Calculated properties

According to r2SCAN, an O atom (bonded to 4 Zn; 3.28 Å from the defect) at an O vacancy holding two H (charge +2; as one H on metal and a hydroxyl; the missing O was bonded to 1 In and 3 Zn; nearest metals In at 1.9 Å, Zn at 2.2 Å, Zn at 2.2 Å, Zn at 2.3 Å and In at 3.3 Å) in amorphous indium zinc oxide with an atomic In:Zn ratio of 1:3 (remark: such values missed their lab check; a learned potential made the glass) has a nuclear quadrupole coupling constant C_Q of ¹⁷O of 1.32 MHz and an EFG tensor asymmetry of 0.73.
At the TASK level, tungsten substituting for gallium near the interface of amorphous SiO2 on amorphous InGaZnO4 (0.3 Å into the amorphous InGaZnO4 from interface 1) (remark: one site in one model; the glass itself may hold the carrier) shows a thermodynamic transition level ε(+2/+1) relative to the valence band maximum of amorphous InGaZnO4 of 1.80 eV.
According to harmonic transition-state theory on optB88-vdW//rev-vdW-DF2, the SiH3SiH2–H bond-breaking step Si2H6* → SiH3SiH2* + H* on Si-terminated TaSi2(10-12) with 7.9 CH3O nm⁻² preadsorbed (1.53 nm² cell) (remark: the same calculation in rev-vdW-DF2 missed its lab check on clean surfaces' barriers; the layer has a lower arrangement that the search missed; the surface itself rearranges; counts from the reactant's rearranged layer; the top may be too high, as its layer is in a higher form than the reactant's; the search may have missed a lower arrangement of the layer; may include a further rebuilding of the surface; the barrier may be far too high, as the top wasn't joined to the reactant; any barrier to entering the layer is left out; no saddle, as the path falls straight to the products) has a log10(s_r) at 300 °C, with s_r the reactive sticking coefficient without blocking by the layer of -8.5.
According to optB88-vdW//rev-vdW-DF2, C2H5(ads) on Ru(0001) at a preadsorbed 1,5-COD coverage of 1.3 nm⁻² (1.59 nm² cell, cod: 1,5-cyclooctadiene) (remark: the same calculation in rev-vdW-DF2 missed its lab check on clean surfaces; the clean surface's cell may differ in width) has a weakening of adsorption relative to the clean surface (positive if weaker) of 0.14 eV.